GGA-PBE predicts that Ta6MnCoC8 (C2/m) (+2% biaxial strain in the (100) plane) has an average DOS within approximately ±0.4 eV of the Fermi level of 0.475 states/eV per atom. LDA gives AuCuSn2 (P3m1) (+2% uniaxial strain along [0001]) (remark: doubtful) an energy relative to the unstrained structure of 3.746 meV atom⁻¹.